Calculated properties

Crystal; System; Functional; Remark; Result
normal spinel MgAl₂O₄; Auᵢ; r2SCAN meta-GGA; "the spin is unsure; a lower state may be missing"; "Au site-projected magnetic moment inside the PAW augmentation sphere, defect charge +4 0.39 Bohr magnetons; Au site-projected magnetic moment inside the PAW augmentation sphere, defect charge +2 0.44 Bohr magnetons"
polar orthorhombic (Pca21) Hf₀.₇₅Zr₀.₂₅O₂ with La on 6.25% of the cation sites and compensating vacancies on 1.56% of the O sites; stress-free, one quasi-random Hf23Zr7La2O63 cell, uniform polarization reversal with oxygen crossing the cation planes, through Pbcm; HSE06 on r2SCAN+rVV10 geometries; not checked against measurements; ferroelectric switching barrier 172.3 meV per formula unit
hydroxylated α-Al₂O₃(0001) slab carrying 15.3 bridging OH groups per square nanometer of surface; "Al atom (in AlBr; bonded to Br, and to 3 O of the surface) of the adsorbed product of the step O-H* + O-AlBr2* → (O)2AlBr* + HBr (earlier: AlBr3 monomer binds at O-H and loses Br as HBr), coverage 0.73 per nm²"; HSE06 ΔSCF on r2SCAN+rVV10 geometries; "not checked against measurements; the product may have lower forms"; Al 2p3/2 BE shift from Al with 3 bonded Br neighbors in AlBr₃ vapor -4.46 eV
reaction Rh(acac)(cod)(g) → Rh(s) + cod(g) + 4/5 Hacac(g) + 3/10 C2H2(g) + 2/5 CO(g); Hacac: acetylacetone (enol), acac: acetylacetonate, cod: 1,5-cyclooctadiene; r2SCAN+rVV10//rev-vdW-DF2; this method missed its lab check, putting depositions too far uphill; "electronic reaction energy ΔE_r 1.57 eV; Gibbs free energy change at 200 °C for gaseous reactants and products each at 1 bar 0.15 eV; Gibbs free energy change at 300 °C for gaseous reactants and products each at 1 bar -0.13 eV; Gibbs free energy change at 400 °C for gaseous reactants and products each at 1 bar -0.40 eV"
monoclinic ZrO₂; Pt_Zr, charge -1, spin 1/2, about C1 symmetry, nucleus: O with 1 Pt at 1.98 Å and 2 Zr at 2.02 to 2.15 Å, 1.98 Å from the atom with the most spin; HSE06 hybrid DFT; this charge is never the stable one; p-orbital spin population in the atom's PAW sphere 0.007 electrons
free-standing (100) slab of polar orthorhombic (Pca21) HfO₂ with 6 cation layers; polar axis c, 1×2 cell, bare, doped with 1 La for Hf and 1 interstitial H per 51 Å² cell, dopants in the second cation layer; r2SCAN+rVV10; "not checked against measurements; includes a lasting rearrangement of the host; includes a move of the H to the surface"; "dopant-induced mean bond-vector change of cation layer 1 (layers counted from the face near the dopants) 0.98 Å; dopant-induced mean bond-vector change of cation layer 2 (layers counted from the face near the dopants) 0.48 Å; dopant-induced mean bond-vector change of cation layer 3 (layers counted from the face near the dopants) 0.13 Å; dopant-induced mean bond-vector change of cation layer 4 (layers counted from the face near the dopants) 0.04 Å; dopant-induced mean bond-vector change of cation layer 5 (layers counted from the face near the dopants) 0.02 Å; dopant-induced mean bond-vector change of cation layer 6 (layers counted from the face near the dopants) 0.01 Å"
V_Se+F near the a-Al₂O₃/1L-WSe₂ interface; 1.6 Å into the monolayer WSe2 from interface 1; HSE06+D3(BJ); "one site in one model; includes a wider rearrangement of the stack; not checked against measurements"; "dissociation energy for release of a free F atom, defect charge q = 0 in both initial and final states 4.15 eV; dissociation energy for release of a free F atom, defect charge q = -1 in both initial and final states 5.61 eV; dissociation energy for release of a free F atom, defect charge q = -2 in both initial and final states 6.03 eV; E_b relative to an isolated F atom (positive if bound), E_F at the valence-band maximum of monolayer WSe₂ 4.95 eV; E_bind (free F atom reference, >0 = bound), E_F at midgap of single-layer WSe₂ 5.25 eV"
bixbyite In₂O₃; (Mg_In + Mo_In) complex, in its lowest form at each charge; HSE06 hybrid DFT; not checked against measurements; "lowest principal elastic dipole moment at charge +2 and E_F = E_v (positive sign: defect expands the lattice) -6.7 eV; intermediate principal value of the elastic dipole tensor (positive = expansive) for charge state +2, Fermi level at the VBM -6.1 eV; largest principal value of the elastic dipole tensor in charge state +2 with the Fermi level at the VBM (positive for lattice expansion) -5.4 eV"